Simulation summary

| Formula | Case | Functional | Remark | Result |
|---|---|---|---|---|
| Ru(cymene)(chd) adsorbed on Ru(0001) precovered with 5.0 H per nm² | 1.59 nm² cell, chd: 1,3-cyclohexadiene, cymene: p-cymene | rev-vdW-DF2 | the search may have missed a lower arrangement of the layer | net adsorbate charge (Bader partitioning of the electron density) -0.07 e; adsorption-induced work function change -1.36 eV; upper end of the adsorbate's harmonic vibrational spectrum 3082 cm^-1 |
| Si(nPr)(OMe)3 adsorbed on Si(100)-(2×1), with one H on each dimer atom | intact molecule, surface coverage 0.42 nm^-2 | r2SCAN+rVV10 | - | Bader net charge on the adsorbed molecule or its fragments -0.02 e; adsorption-induced vacuum level shift -0.17 eV |
| CH3CHCH3 adsorbed on Si/Ti-terminated C54-TiSi2(131) (axes a < b < c) | - | rev-vdW-DF2 | - | net adsorbate charge (Bader partitioning of the electron density) -0.63 e; adsorbate-induced work function change, one adsorbate per 1.11 nm² -0.44 eV; upper end of the adsorbate's harmonic vibrational spectrum 2997 cm^-1 |
| Co(PF3)3 adsorbate on the Co/Si-terminated CoSi(100) facet | - | rev-vdW-DF2 | some starts fell apart, so it may be short-lived | net adsorbate charge (Bader partitioning of the electron density) -0.66 e; adsorbate-induced work function change, one adsorbate per 1.56 nm² 0.59 eV; upper end of the adsorbate's harmonic vibrational spectrum 841 cm^-1 |
| Hf(NMe2)4 adsorbed on fluorinated wurtzite ZnO(10-10), with 11.9 F per nm² | intact molecule, surface coverage 0.50 nm^-2 | r2SCAN+rVV10 | the surface is metastable, as it has a lower form; a bond of the surface opens | Bader net charge on the adsorbed molecule or its fragments 0.42 e; adsorption-induced vacuum level shift -1.43 eV |
| atomic Cl adsorbed on Mo(110) precovered with 7.1 N per nm² | 1.12 nm² cell | rev-vdW-DF2 | the layer rearranges into a higher form than its reference, and a lower one may exist | net adsorbate charge (Bader partitioning of the electron density) -0.53 e; adsorption-induced work function change 0.01 eV; upper end of the adsorbate's harmonic vibrational spectrum 255 cm^-1 |
| SiMe2(NMe2)2 adsorbed on bare Ni(111) | coverage 1.20 per nm², intact | r2SCAN+rVV10 | - | Bader net charge on the adsorbed molecule or its fragments 0.02 e; work function change upon adsorption -2.14 eV; adsorbate magnetic moment, Hirshfeld spin analysis, magnitude 0.04 Bohr magnetons |
| Co(CO)3(NO)/hydroxylated m-HfO2(-111), OH density 2.3 nm⁻² terminal and 2.3 nm⁻² bridging | intact molecule, surface coverage 0.76 nm^-2 | r2SCAN+rVV10 | a bond of the surface opens | Bader net charge on the adsorbed molecule or its fragments -0.24 e; adsorption-induced vacuum level shift 0.30 eV |